First-principles data

| Crystal | Symmetry | Case | Functional | Remark | Specific surface energy [J/m^2] |
|---|---|---|---|---|---|
| (100) GeSiTi2 surface | C2/m, #12 | 4.3 Å slab | r²SCAN | doubtful: it includes the strain energy of another functional's geometry | 0.92 |
| zinc-blende GaSb | F-43m | (110) surface, 17.6 Å film | PBE+rVV10L | doubtful: it includes the strain energy of another functional's geometry | 0.58 |
| (100) AuPb4Rh surface | I422, #97 | 14.2 Å slab | PET-OMAD-S (machine-learned potential) | - | 0.46 |
| (11-20) Pb2SSe surface | R-3m, #166 | 8.6 Å slab | LDA | doubtful: it includes the strain energy of another functional's geometry | 0.44 |
| (010) MgMnS2 surface | Cm, #8 | 7.3 Å slab | SevenNet-0 (machine-learned potential) | not the ground state | 0.31 |
| (100) LaSn2 surface | Cmmm, #65 | 4.5 Å slab | PBEsol | - | 0.95 |
| GeSiO4 | Cmmm | (010) surface, 9.2 Å film | PET-OMat-S (machine-learned potential) | - | 1.00 |
| (10-10) C2GeTa surface | P63mc, #186 | 5.6 Å slab | PBE | doubtful: it includes the strain energy of another functional's geometry | 1.62 |
| (11-20) CuPt-type As2GaIn surface | - | 8.3 Å slab | PET-OMAD-S (machine-learned potential) | - | 0.53 |
| (11-20) IrMo surface | P-6m2, #187 | 6.9 Å slab | MACE-MPA-0 (machine-learned potential) | - | 3.03 |
| (100) GePt2Si surface | Pmn21, #31 | 9.1 Å slab | SevenNet-l3i5 (machine-learned potential) | - | 1.13 |
| (11-20) MoN2W surface | P-6m2, #187 | 7.1 Å slab | PBEsol | - | 2.24 |
| (100) anti-rutile dititanium nitride surface | - | 7.4 Å slab | PET-MAD-S 1.6 (machine-learned potential) | - | 2.91 |
| (110) calcium boride surface | Pm-3m, #221 | 5.8 Å slab | PBEsol | - | 3.04 |
| (100) BiCuOSe surface | P4/nmm, #129 | 5.9 Å slab | MACE-MPA-0+D3(BJ) (machine-learned potential) | - | 0.80 |
| (001) AsGaTa surface | C2, #5 | 11.3 Å slab | PBEsol | - | 1.76 |